Calculated properties

SevenNet-0 (machine-learned potential) gives GaB3As2Sb2 (P3m1, #156) a bulk modulus of 94 GPa.
r2SCAN meta-GGA gives AlSc2YN4 (P2/m, #10) an elastic Debye temperature of 786.3 K.
DFT (PBE) predicts that a two-dimensional structure of FeSe (+1.6% in-plane biaxial strain) (remark: doubtful; without LO-TO splitting) has a top optical phonon of 317 cm-1.
DFT (PBE) predicts that α-MnSO4 (AFM stacking of FM (001) layers) has a net moment of 0.00 μB/atom.
DFT-LDA predicts that Ti3In2Ga3 (P-6m2) has an energy of formation of -0.26 eV/atom.
r²SCAN+rVV10 gives InTaSe2 (P-6m2, #187) a volume of 23.5 Å³/atom.
PET-MAD-S 1.6 (machine-learned potential) gives AlNbTiC (P-6m2, #187) (uniaxially strained by +1% along [0001]) (remark: without LO-TO splitting) a top optical phonon of 652 cm-1.
r2SCAN meta-GGA predicts that SnTi2Pb3O9 (P4mm, #99) (under biaxial strain of +1.5% in the (001) plane, other dimensions fixed) (remark: doubtful: it includes the strain energy of another functional's geometry) has an energy relative to the unstrained cell of 5.169 meV/atom.